Simulation summary

C12H16MgO8 (space group P2_1/c) by r²SCAN+rVV10 => ω_max 3383 1/cm, maximum longitudinal phonon frequency at the Gamma point 3383 1/cm, ⟨ω_ph⟩ 1123 1/cm, Θ_D from the first moment of the phonon DOS 2154 K, largest frequency gap in the phonon band structure 1307 1/cm, zero-point energy 208.9 meV atom⁻¹
BiCrNbO6 (space group Cmm2) by r²SCAN+U (remark: may be too low, without LO-TO splitting) => ω_max 807 1/cm